| Crystal | Case | Theory | Remark | Increase in s-electron count within the atomic sphere relative to the same atom without the defect |
|---|---|---|---|---|
| amorphous Ga-Zn oxide (Ga:Zn = 2:1) | Ga atom (with a share of the trapped electrons; neighbours O at 1.86, 1.88 and 2.03 Å; nearest metal Ga at 2.39 Å; 1.89 Å from the defect) at an O vacancy (charge 0; the missing O was bonded to 3 Ga; nearest metals Ga at 1.4 Å, Ga at 1.9 Å, Ga at 2.7 Å, Zn at 3.2 Å and Ga at 3.5 Å) | DFT-r2SCAN | a learned potential made the glass | 0.12 |
| In-Ga-Zn oxide (amorphous, 2:1:2 metal atomic ratio) | In atom (with a share of the trapped electrons; neighbours O at 2.16, 2.22 and 2.25 Å; H at 2.29 Å; nearest metal Zn at 2.95 Å; 1.82 Å from the defect) at an O vacancy holding one H (charge -1; as H on metal; the missing O was bonded to 3 In and 1 Zn; nearest metals In at 1.8 Å, In at 2.2 Å, Zn at 2.2 Å, In at 2.3 Å and Zn at 3.7 Å) | DFT-r2SCAN | a learned potential made the glass; it may ionize in a larger cell; metals trap two of the electrons, and in HSE06 such forms are almost never as stable as charge +1 | 0.19 |
| amorphous In-Ga-Zn oxide (In:Ga:Zn = 2:3:1) | In atom (with a share of the trapped electrons; neighbours O at 2.12, 2.19, 2.32 and 2.59 Å; nearest metal Ga at 2.76 Å; 2.91 Å from the defect) at interstitial H (charge -1; as a hydroxyl; nearest metals In at 2.6 Å, In at 2.7 Å, In at 2.7 Å, In at 2.8 Å and In at 2.9 Å) | DFT-r2SCAN | a learned potential made the glass; it may ionize in a larger cell; metals trap two of the electrons, and in HSE06 such forms are almost never as stable as charge +1; includes a lasting rearrangement of the glass | 0.25 |
| amorphous In-Ga oxide (In:Ga = 1:5) | Ga atom (with a share of the trapped electrons; neighbours O at 1.88 and 1.92 Å; H at 1.84 Å; nearest metal In at 2.62 Å; 1.84 Å from the defect) at an O vacancy holding one H (charge -1; as H on metal; the missing O was bonded to 3 Ga; nearest metals Ga at 1.9 Å, Ga at 2.1 Å, Ga at 2.2 Å, Ga at 3.2 Å and Ga at 3.3 Å) | DFT-r2SCAN | a learned potential made the glass; metals trap two of the electrons, and in HSE06 such forms are almost never as stable as charge +1 | 0.17 |